| formula | space group | system | functional | remark | result |
|---|---|---|---|---|---|
| a-TeO₂ | - | reaction Te-O + HF → Te-F + H-O of one molecule with one Te-O bond, at one 1.91 Å bond picked as typical, with the attacked Te bonded to 3 O, and the leaving O to 2 Te at an angle of 131° to the bond | PBE0-D3(BJ) on r2SCAN+rVV10 geometries | a learned potential made the glass | computed Γ-point band gap of the cell before the molecule is introduced 4.68 eV |
| zinc-blende SiGe | F-43m | Ga on Si's site next to interstitial O, an ordered alloy, charge -1, Cs symmetry, local vibrational mode: the 2nd highest of 3 | DFT-r2SCAN | - | fractional contribution to the mode kinetic energy from a Si neighbour 1.61 Å away from the O of the defect 0.40; KE(defect O)/KE(mode) 0.39; fractional contribution to the mode kinetic energy from a Ge neighbour 1.81 Å away from the O of the defect 0.18; angle between ⟨111⟩ and the displacement of the defect O atom 16 ° |